{"formula": "the reaction Ti(CH3)2* + H* → Ti(CH3)* + CH4* on Si/Ti-terminated C54-TiSi2(131) (axes a < b < c)", "xc": "r²SCAN+rVV10//rev-vdW-DF2", "remark": "this method puts whole depositions too far uphill", "energy of reaction with all species adsorbed separately [eV]": 0.53}
{"formula": "N2H4* dissociation to NH2NH* + H* on Br/Mo(321) with 6.3 Br atoms/nm²", "case": "1.11 nm² of surface per periodic cell", "xc": "RPBE//rev-vdW-DF2", "remark": "not checked against measurements", "energy of reaction with all species adsorbed separately [eV]": -0.71}
{"formula": "amorphous SiO2 with 4.1 OH per nm²", "case": "etch step (*O)2SiF2 + HF(g) + NH3(g) → (*O)SiF3 + *OH + NH3(g) (HF breaking the Si-O back bond, with NH3 as the proton's relay), at a site where one Si atom starts bonded to F at 1.58, F at 1.58, O at 1.59, O at 1.61 Å, 1.45 nm² cell", "xc": "ωB97M-V//r²SCAN+rVV10", "remark": "not checked against measurements; one patch of a glass that a learned potential made; one site of one small amorphous model; the product is barely a minimum; the reference surface relaxed to a lower form; the surface is metastable, as it has a lower form", "reaction energy from the separated reactants to the adsorbed products, before desorption [eV]": -1.03}
{"formula": "amorphous Si36F8O68 representing fluorosilicate glass (SiOF) with 7 at.% F", "case": "reaction Si-O + HBr → Si-Br + H-O of one molecule with one Si-O bond, representative scissile bond of 1.62 Å, attacked Si center 4-fold coordinated by O, departing O 2-fold by Si with a bond angle of 150°", "xc": "PBE0-D3(BJ) on r²SCAN+rVV10 geometries", "remark": "the same calculation in r2SCAN+rVV10 missed its lab check on reaction energies; the glass is a bond-switching model", "ΔE_rxn (vs. free molecule + empty glass, negative = favourable) [eV]": 1.05}
{"formula": "the reaction cyclo[C(CH2CH3)(O)CHCHCHCH]* + O* → cyclo[C(CH2CH3)(O)CHCCHCH]* + OH* on Ir(100)", "xc": "r²SCAN+rVV10//rev-vdW-DF2", "remark": "not checked against measurements", "energy of reaction with all species adsorbed separately [eV]": 0.23}
{"formula": "reaction HfI4* + Si* → HfI3* + SiI* on Si-terminated HfSi(210) (axes b < c < a)", "xc": "RPBE//rev-vdW-DF2", "remark": "this method puts whole depositions too far uphill", "energy of reaction with all species adsorbed separately [eV]": 0.25}
{"formula": "RuAl(110) with 4.0 F per nm² on its terrace", "case": "etch step *RuF4 + *F → RuF5(g) (the Ru is an adatom, and takes F from the terrace), 1.00 nm² cell", "xc": "rev-vdW-DF2//r²SCAN+rVV10", "remark": "not checked against measurements; its electronic state is in doubt; r2SCAN+rVV10's magnetism here may be an artefact", "energy change to the adsorbed product in its lowest-energy binding mode found [eV]": 1.46}
{"formula": "the reaction Cu(P(CH3)3)(acac)* + H* → Cu(P(CH3)3)* + Hacac* on Al/Cu-terminated η2-CuAl(001) (axes b < c < a)", "case": "Hacac: acetylacetone (enol), acac: acetylacetonate", "xc": "RPBE//rev-vdW-DF2", "remark": "this method puts whole depositions too far uphill", "energy of reaction with all species adsorbed separately [eV]": -0.45}
{"formula": "Si(100)-(2×1) passivated with one Cl per dimer atom (two per dimer)", "case": "etch step (*Si)2SiCl2 + Br(g) → (*Si)SiBrCl2 + *Si• (Br• breaking the Si-Si back bond; once the site has reacted with 1 Cl2), simulation cell with a 1.18 nm² cross-section parallel to the surface", "xc": "RPBE//r²SCAN+rVV10", "remark": "not checked against measurements; includes the strain of a crowded layer; the path was followed in a higher electronic state; without the halogen atom's spin-orbit coupling", "product energy with respect to the separated reactants [eV]": -1.09}
{"formula": "α-AlF3(01-12) at its fivefold site", "case": "ligand transfer F* + SiCl3(CH3) → Cl* + SiFCl2(CH3), which hands Cl to a top Al atom (originally bonded to 5 F), 1.92 nm² cell", "xc": "RPBE//r²SCAN+rVV10", "remark": "not checked against measurements; the ligand ends on another atom", "ΔE (most strongly bound state found → separated products) [eV]": 0.27}
{"formula": "decomposition of surface-bound Al(CH3)F to surface-bound AlF and CH3 on aluminum-terminated NiAl(100)", "xc": "RPBE//rev-vdW-DF2", "remark": "this method puts whole depositions too far uphill", "energy of reaction with all species adsorbed separately [eV]": -0.40}
{"formula": "Al(CH3)3Cl* → Al(CH3)2Cl* + CH3* on the Al/Cu-terminated θ-CuAl2(101) surface", "xc": "RPBE//rev-vdW-DF2", "remark": "this method puts whole depositions too far uphill", "energy of reaction with all species adsorbed separately [eV]": -0.64}